We ran r²SCAN+rVV10 on one In atom on suspended single-layer 1H-MoS2 with a vacancy cluster of one Mo plus three nearest-neighbour S atoms, cut from the top face (at the site where it settles coming from above) (remark: this method missed its lab check) and found that its vertical displacement from the sheet midplane, upward positive is 2.72 Å. We ran ωB97M-V//ωB97X-D3(BJ) on the gas-phase ion-pair formation e⁻ + SnMe2Et → SnMe2⁻ + C2H5⁺ + e⁻ (remark: not checked against measurements) and found that its 0 K thermochemical threshold energy is 8.75 eV. When HfI4 adsorbed on a full inhibitor layer of (dimethylamino)trimethylsilane (bound by SiMe3(NMe2) + H* → SiC3H9* + C2H7N; 2.5 per nm²), less one molecule per cell, on a-HfO2 (6.7 OH/nm²) (at a gas pressure of 10 Pa, in a 1.19 nm² simulation cell) is calculated with transition-state theory on ωB97M-V//r²SCAN+rVV10 (remark: not checked against measurements; it binds more strongly between the inhibitors; one patch of a glass that a learned potential made; with estimated vibrations), the log10 of the equilibrium site occupancy (fraction of sites) by the intact molecule at 250 °C, neglecting reactions is 0.0. We ran PBE0-D3(BJ)//ωB97X-D3(BJ) on the gas-phase dissociation GeCl2(NEt2) → GeCl(NEt2) + Cl (remark: not checked against measurements) and found that its BDE at 0 K is 2.11 eV. We ran r2SCAN meta-GGA on Ru incorporated on the Zr sublattice in monoclinic ZrO2 (charge -2, atom: O with 3 Zr at 2.12 to 2.24 Å and 1 Ru at 2.34 Å, 2.3 Å from the defect) and found that its QTAIM atomic charge of O in the ground state is -1.30 e and its O Bader charge variation ΔQ with respect to the perfect lattice is 0.06 e. When a 2-atom Zn cluster on bare α-Al2O3(0001) (unreacted with the surface) is calculated with DFT (PBEsol) (remark: the same calculation in r2SCAN+rVV10 missed its lab check; may include a change of the surface itself; a much lower form may have been missed), the energy of the heaped or upright form less the flat-lying form is 1.70 eV. When AlMe2(OiPr) adsorbed on bare Si(100), with buckled dimers (p(2×2)) (coverage 0.85 per nm², reacted: split into AlC4H10O (on Si) and CH3 (on Si), 1 Al-C bond opened) is calculated with r²SCAN+rVV10 (remark: this method missed its lab check; counts from the monomer, though the vapour can be largely dimers; other products may be lower), the reactive chemisorption energy, gas-phase reference (negative = exothermic) is -3.57 eV. When SiClF3 adsorbate on NbSi2(10-12), Si-terminated is calculated with r²SCAN+rVV10//rev-vdW-DF2 (remark: the same calculation in rev-vdW-DF2 missed its lab check), the ΔE_ads (negative for stable adsorption) is -0.31 eV and the formation energy w.r.t. HF(g) + SiH4(g) + HCl(g) + H2(g) is -5.28 eV. When the complex formed by an O vacancy and Ga incorporated on the Hf sublattice in HfZrO4 in Pc (ordered alloy, lowest-energy configuration for each charge state) is calculated with DD-r²SCAN (remark: not checked against measurements), the minimum eigenvalue of the elastic dipole tensor P(q = -1), electron chemical potential at the VBM (positive for a defect that expands the host) is -2.6 eV, the middle principal elastic dipole moment at charge -1, Fermi level at VBM (sign convention: positive expands the crystal) is 0.5 eV and the P1 in the -1 charge state for EF = Ev (elastic dipole principal values ordered P1 ≥ P2 ≥ P3, positive for dilatation of the crystal) is 5.1 eV. When the hop of a single Mo impurity into an adjacent Nb vacancy in Nb in Im-3m (jump vector (0.5, 0.5, 0.5) in fractional coordinates, jump length 2.86 Å) is calculated with RPBE + a wind-force scattering model (remark: the same calculation in r2SCAN missed its lab check; its sign is often wrong in transition metals), the wind effective charge–resistivity product K for current along the hop direction (negative if the atom is pushed with the electrons) is 125 uOhm cm. When an O atom (bonded to 2 In and 2 Zn; 2.94 Å from the defect) at an O vacancy holding two H (charge 0; as two H on metals; the missing O was bonded to 1 In, 1 Ga and 2 Zn; nearest metals In at 1.9 Å, Zn at 2.4 Å, Zn at 2.4 Å, Ga at 2.7 Å and Zn at 3.4 Å) in amorphous oxide with a metal composition of In:Ga:Zn = 1:1:2 is calculated with LAK on r²SCAN geometries (remark: such values missed their lab check; a learned potential made the glass; includes a lasting rearrangement of the glass; the sign means little, as η is near 1), the C_Q(¹⁷O) is 1.16 MHz. When Ti2Rh in I4/mmm is calculated with r²SCAN+SOC (remark: not checked against measurements), the squared Drude plasma frequency (ħω_p)² along a is 18.7 eV² and the c-axis Drude plasma energy squared is 10.4 eV². When gaseous Si(SH)3 (name: tris(sulfanyl)silicon) is calculated with B2GP-PLYP-D3(BJ)//ωB97X-D3(BJ) (remark: not checked against measurements), the vertical ionisation energy (VIE) is 7.69 eV, the AIE is 6.64 eV, the vertical first electron affinity is 1.35 eV, the adiabatic EA is 2.21 eV and the vertical detachment energy of the anion is 3.06 eV. When gaseous SiHFBr (name: bromofluorosilyl radical) is calculated with B2GP-PLYP-D3(BJ)//ωB97X-D3(BJ) (remark: not checked against measurements), the vertical ionisation energy (VIE) is 9.05 eV, the vertical first electron affinity is 1.29 eV, the adiabatic EA is 2.11 eV and the vertical detachment energy of the anion is 2.81 eV. We ran LDA on r²SCAN+rVV10 geometries on Gd in place of Hf at the 180° domain wall on (010) in polar orthorhombic (Pca21) Hf0.5Zr0.5O2 (with the tetragonal pattern reversed and the polar layers in register, which is locally Pbca, cations ordered in planes that alternate along c, charge -1, defect at (0, 0, 0) of the non-polar parent's cell, one defect per 53 Å² of wall) (remark: not checked against measurements; uncorrected for its images' field, which can attract the wall) and found that its binding energy of the defect to the domain wall, positive for attraction is 0.044 eV and its absolute difference in defect energy between the two domains is 0.000 eV. When the product-side complex on the gas-phase ligand-exchange pathway from SiF4 + Al(CH3)2Cl to SiClF3 + Al(CH3)2F (spin multiplicity 1) is calculated with ωB97X-D3(BJ), the Si–F separation for the bond that undergoes scission in the reaction is 2.82 Å, the MBO(Si–F) for the bond broken during the reaction is 0.07, the Al–Cl separation for the bond that undergoes scission in the reaction is 3.94 Å, the MBO(Al–Cl) for the bond broken during the reaction is 0.00, the Si–Cl distance (bond formed in the reaction) is 1.99 Å and the Mayer bond order of the Si–Cl bond formed in the reaction is 1.33. When wurtzite GaN(0001) sandwiched between short-circuited N-terminated WN(0001) electrodes (ferroelectric thickness 8 cation layers, mismatch strain applied to NiAs-type WN, abrupt junctions, one domain, layer 1 next to the electrode that P points away from) is calculated with r²SCAN+rVV10 (remark: not checked against measurements; an electrode reconstructed), the out-of-plane polar displacement of cations relative to anions in cation layer 7 is 0.64 Å and the out-of-plane polar displacement of cations relative to anions in cation layer 8 is 0.66 Å. When C_i diffusion in W in Im-3m (exposed to CH4 and H2 at 1 bar each, extrapolated from infinite dilution, ignoring compound formation) is calculated with r²SCAN+rVV10 + harmonic transition-state theory on rescaled r²SCAN geometries and vibrations (remark: the same calculation in r2SCAN missed its lab check on diffusivities), the log₁₀ of the permeability Φ (atoms m⁻¹ s⁻¹) at 100 °C is -33.3, the log₁₀ of the permeability Φ (atoms m⁻¹ s⁻¹) at 400 °C is -6.1 and the log₁₀ of the permeability Φ (atoms m⁻¹ s⁻¹) at 800 °C is 6.8. We ran rev-vdW-DF2 on the sublimation In2(NMe2)4(Me)2(s) → In2(NMe2)4(Me)2(g) (P21/c molecular crystal, 4 f.u. per primitive unit cell, hypothetical packing using the Ga analogue as template, disorder reduced to one ordered configuration) (remark: this method missed its lab check on differences between like compounds; the real compound may be bridged, and far less volatile; this functional's sublimation energies depend on the pseudopotentials) and found that its ΔE_sub (static, no vibrations) is 113.5 kJ/mol, its sublimation enthalpy at 298 K, estimated as the static lattice energy magnitude minus 2RT is 108.5 kJ/mol, its intermolecular cohesive energy (molecules fixed in their crystal conformation) is 116.7 kJ/mol and its ΔE_relax (isolated molecule, crystal geometry → optimized geometry) is -3.3 kJ/mol. When the aqueous cleavage of the Si-O bond of Si(OH)3-OH by HF with acetic acid (microsolvated by 3 additional H2O, c(preassociated etchant) = 1 mol/L, associative path) is calculated with PBE0-D3(BJ)/SMD//B3LYP-D4 (remark: this method missed its lab check), the free energy of the product complex with respect to the isolated reactants at 25 °C is -8.0 kJ/mol. When cubic zinc-blende GaN with 37.5% of the cations substituted by Sc (zero pressure, one Ga30Sc18N48 SQS) is calculated with r²SCAN+rVV10, the crystal volume per cation-sublattice site is 24.82 Å3. We ran r²SCAN+rVV10 on (Ca, H) co-doped rutile TiO2 (1 Ti-site Ca and 2 interstitial H in 8 f.u.) (most stable of the configurations tested, unstressed, monoclinic Cm, axes as in ideal rutile with a ≤ b) (remark: not checked against measurements; undoped rutile TiO2 comes out much too soft; includes local shifts around the defects) and found that its mean polar off-centring of titanium along the a axis is 0.042 Å, its polar displacement parallel to b averaged over titanium sites is 0.015 Å, its mean Ti polar displacement along the c axis is 0.000 Å and its formal-charge ionic polarization is 7.9 μC cm⁻². We ran r²SCAN+rVV10 on the (21-30)-oriented 180° domain wall in BN with the wurtzite structure (IDB* inversion domain boundary, kinks every 2½ unit cells, wall step by motion of these kinks) (remark: not checked against measurements) and found that its domain wall energy is 939.4 mJ/m², its barrier to domain-wall propagation by one step, whole wall moving together is 630.5 mJ/m², its activationless field for motion of the whole domain wall at 0 K is 68 MV/cm and its polarisation change across the domain wall is 426.3 μC cm⁻². When single-atom Cl adsorbate on the Mo(110) facet is calculated with detailed balance with unit sticking on RPBE//rev-vdW-DF2 (remark: the same calculation in rev-vdW-DF2 missed its lab check on binding energies), the log10(kd/s⁻¹) for desorption at 200 °C is -25.8, the log10(kd/s⁻¹) for desorption at 300 °C is -18.8 and the log10(kd/s⁻¹) for desorption at 400 °C is -13.8.